## GaAlNAs (space group P3m1), +0.75% uniaxial strain along [0001]
PET-OMat-S (machine-learned potential) results
strain energy per atom: 0.349 meV/atom
σ (uniaxial, tension positive): 0.857 GPa

## β-Ca₃Al₂N₄, -2% uniaxial strain parallel to [001]
PBE results
strain energy per atom: 2.507 meV/atom
σ (uniaxial, tension positive): -2.949 GPa

## TiWO5 (space group Amm2), -1.2% biaxial strain in the (001) plane
PBE results
strain energy per atom: 6.378 meV/atom
average in-plane stress (tensile positive): -6.141 GPa

## Ta₃WVC₅ (space group #44), (001) plane strained biaxially by +2%, remaining dimensions unchanged
MACE-MPA-0 (machine-learned potential) results
strain energy per atom: 20.67 meV/atom
average in-plane stress (tensile positive): 14.73 GPa

## TiSiC₂ (space group #156), (11-20)-plane biaxial strain: -1%
MACE-MPA-0+D3(BJ) (machine-learned potential) results
strain energy per atom: 2.257 meV/atom
average in-plane stress (tensile positive): -3.166 GPa

## MgZn3O4 (space group Cm), +1% uniaxial strain along [001]
rigid-ion Morse (force field) results
strain energy per atom: 0.352 meV/atom
σ (uniaxial, tension positive): 0.970 GPa

## SnSi₅C₆ (space group #156), +1% uniaxial strain parallel to [0001]
GFN1-xTB (tight binding) results
strain energy per atom: 1.469 meV/atom
σ (uniaxial, tension positive): 3.985 GPa

## InGaPSb (space group #156), (0001)-plane biaxial strain: +1.2%
PBEsol results
strain energy per atom: 2.991 meV/atom
average in-plane stress (tensile positive): 1.518 GPa

## Sr2HfSnO6 (space group I4/m), -1% uniaxial strain along [110]
SevenNet-0+D3(BJ) (machine-learned potential) results
strain energy per atom: 0.947 meV/atom
σ (uniaxial, tension positive): -2.247 GPa

## GaAl₃PSbAs₂ (space group #38), (001)-plane biaxial strain: +3.6%
GFN1-xTB (tight binding) results
strain energy per atom: 11.88 meV/atom
average in-plane stress (tensile positive): 2.110 GPa

## Na₂H₂OTe (space group #6), uniaxial [010] strain of -3%, laterally clamped
PBEsol results
strain energy per atom: 2.650 meV/atom
σ (uniaxial, tension positive): -1.492 GPa

## In₂PAs (space group #160), (0001)-plane biaxial strain: -2.4%
PET-OMAD-S (machine-learned potential) results
strain energy per atom: 12.12 meV/atom
average in-plane stress (tensile positive): -3.113 GPa